DFT results

Compound; Symmetry; Functional; Result
ClI₂Rb; #160; r2SCAN+rVV10; "average effective mass of the heavier carrier 1.41 m0; electron–hole mass asymmetry (larger mean mass divided by smaller) 1.40"
LiCaSb; P-62m; r2SCAN meta-GGA; average effective mass of the heavier carrier 0.38 m0
CdAsP; I212121; r2SCAN meta-GGA; average effective mass of the heavier carrier 0.57 m0
lead sulphide; #71; r2SCAN meta-GGA; average effective mass of the heavier carrier 0.41 m0
ThCr2Si2-type BaCu₂S₂; -; r2SCAN+rVV10; average effective mass of the heavier carrier 1.41 m0
CuSe₃SrY; #63; r2SCAN meta-GGA; average effective mass of the heavier carrier 0.91 m0
BaPbS₂; #123; r2SCAN+rVV10; average effective mass of the heavier carrier 0.25 m0
P₂RaZn₂; #164; r2SCAN meta-GGA; average effective mass of the heavier carrier 0.45 m0